compound; system; method; remark; Arrhenius activation energy for product desorption into the gas phase at 250 °C [eV]; log10 k_des (k_des in s⁻¹) for the gaseous product at 250 °C
methylated amorphous SiO2 with 2.8 × 10¹⁴ Si-CH3/cm² and 1.4 × 10¹⁴ OH/cm² (SiOCH model); "reaction O-H* + Ru(EtCp)(NC4H4) → O-Ru(EtCp)* + pyrrole (Ru(EtCp)(NC4H4) = (ethylcyclopentadienyl)(pyrrolyl)ruthenium) at a full inhibitor layer of acetic acid (bound by AcOH + OH* → C2H3O2* + H2O; 0.7 per nm²), 1.45 nm² cell, gas at 10 Pa"; transition-state theory on rev-vdW-DF2//r2SCAN+rVV10; "not checked against measurements; one patch of a glass that a learned potential made; the slab may have a lower form; with estimated vibrations"; 0.84; 9.3